Computed values

r2SCAN+rVV10 run on free-standing (001) slab of tetragonal (P42/nmc) ZrO2 with 2 cation layers, lattice allowed to relax in the film plane, areas evaluated as cut, nothing adsorbed, axes of the 3.6 × 3.6 × 5.2 Å cell (remark: not checked against measurements) finished: ⟨d_bond⟩ in cation layer 1 from the surface (both faces averaged) = 2.057 angstrom